Computed values

## O-deficient, Sr-doped monoclinic Hf₀.₅Zr₀.₅O₂ (P21/c), 3.12% of cation sites holding Sr and 1.56% of O sites empty for charge neutrality, εxx = εyy = +3% referred to the polar phase's (001) plane, this phase's own lowest-energy orientation, one SQS realization, Zr₁₆Hf₁₅SrO₆₃
HSE06 on r2SCAN+rVV10 geometries results
remark: not checked against measurements
offset of the highest occupied level from that of the polar Pca2_1 film, aligned at the anions: -0.05 eV
conduction band edge relative to that of the polar Pca21 film, with levels aligned at the anions: 0.35 eV

## antipolar Pbca phase of ZrO₂ with Ga substituted on 12.5% of the cation sites and 3.12% of the O sites vacant for charge compensation, εxx = εyy = +2% referred to the polar phase's (111) plane, this phase's own lowest-energy orientation, one SQS realization, Zr₂₈Ga₄O₆₂
HSE06 on r2SCAN+rVV10 geometries results
remark: not checked against measurements; the polar phase is strongly distorted
offset of the highest occupied level from that of the polar Pca2_1 film, aligned at the anions: 0.04 eV
conduction band edge relative to that of the polar Pca21 film, with levels aligned at the anions: 0.13 eV

## tetragonal (P42/nmc) ZrO₂:Nd with Nd at a cation-site fraction of 6.25% and compensating V_O at an O-site fraction of 1.56%, εxx = εyy = +2% referred to the polar phase's (001) plane, this phase's own lowest-energy orientation, one SQS realization, Zr₃₀Nd₂O₆₃
HSE06 on r2SCAN+rVV10 geometries results
remark: not checked against measurements; the tetragonal cell is distorted, and is tetragonal only on average; 4f levels left out
offset of the highest occupied level from that of the polar Pca2_1 film, aligned at the anions: -0.01 eV
conduction band edge relative to that of the polar Pca21 film, with levels aligned at the anions: 0.57 eV

## polar orthorhombic HfO₂ (space group 29) with cation-site La at 12.5% and compensating O vacancies on 3.12% of the O sublattice, εxx = εyy = -2% referred to the polar phase's (001) plane, this phase's own lowest-energy orientation, one SQS realization, Hf₂₈La₄O₆₂
HSE06 on r2SCAN+rVV10 geometries results
remark: not checked against measurements; the polar phase is strongly distorted
offset of the highest occupied level from that of the polar Pca2_1 film, aligned at the anions: -0.12 eV
conduction band edge relative to that of the polar Pca21 film, with levels aligned at the anions: -0.15 eV

## antipolar o-phase (Pbca) of ZrO₂ in which N replaces 3.12% of the host anions and charge-balancing vacancies take up 1.56% of the O sublattice, epitaxially constrained to the polar phase's 0% biaxially strained (001) plane, in its own most stable orientation, Zr₃₂O₆₁N₂ cell
HSE06 on r2SCAN+rVV10 geometries results
remark: not checked against measurements
offset of the highest occupied level from that of the polar Pca2_1 film, aligned at the anions: 0.05 eV
conduction band edge relative to that of the polar Pca21 film, with levels aligned at the anions: -0.05 eV

## sub-stoichiometric tetragonal ZrO₂ (P42/nmc) with 1.56% uncompensated vacancies on O sites, epitaxially constrained to the polar phase's -2% biaxially strained (111) plane, in its own most stable orientation, Zr₃₂O₆₃ cell
HSE06 on r2SCAN+rVV10 geometries results
remark: not checked against measurements
offset of the highest occupied level from that of the polar Pca2_1 film, aligned at the anions: 0.39 eV
conduction band edge relative to that of the polar Pca21 film, with levels aligned at the anions: 0.18 eV

## tetragonal (P42/nmc) ZrO₂:Ga with Ga at a cation-site fraction of 6.25% and compensating V_O at an O-site fraction of 1.56%, εxx = εyy = -2% referred to the polar phase's (001) plane, this phase's own lowest-energy orientation, one SQS realization, Zr₃₀Ga₂O₆₃
HSE06 on r2SCAN+rVV10 geometries results
remark: not checked against measurements
offset of the highest occupied level from that of the polar Pca2_1 film, aligned at the anions: -0.17 eV
conduction band edge relative to that of the polar Pca21 film, with levels aligned at the anions: 0.15 eV

## antipolar Pbca phase of ZrO₂ with Sc substituted on 12.5% of the cation sites and 3.12% of the O sites vacant for charge compensation, εxx = εyy = +2% referred to the polar phase's (001) plane, this phase's own lowest-energy orientation, one SQS realization, Zr₂₈Sc₄O₆₂
HSE06 on r2SCAN+rVV10 geometries results
remark: not checked against measurements; the polar phase is strongly distorted
offset of the highest occupied level from that of the polar Pca2_1 film, aligned at the anions: -0.08 eV
conduction band edge relative to that of the polar Pca21 film, with levels aligned at the anions: -0.04 eV